Simulation summary

Formula & Case & Method & Remark & Result \\
\hline
gaseous SbCl2(OiPr) & name: dichloro(isopropoxo)antimony & binary-encounter-Bethe (BEB) theory on Hartree-Fock orbitals with an ωB97M-V threshold & this method missed its lab check & maximum total EI cross section 19.1 Å² \\
Ga-Zn-O in the amorphous phase (Ga:Zn at. ratio 1:2) & O atom (bonded to 4 Zn; 3.97 Å from the defect) at interstitial H (charge +1; as a hydroxyl; nearest metals Ga at 2.4 Å, Zn at 2.4 Å, Zn at 2.5 Å, Zn at 2.9 Å and Zn at 3.0 Å) & LAK on r²SCAN geometries & such values missed their lab check; a learned potential made the glass; includes a lasting rearrangement of the glass; the sign means little, as η is near 1 & nuclear quadrupole coupling constant C_Q of ¹⁷O -2.28 MHz \\